* ordered Sr0.5Ca0.5AlO3 (P4/mmm, No. 123), under uniaxial strain of +0.75% in the [001] direction: LDA (VWN) N(E) within ~0.2 eV of E_F 0.644 states/eV per atom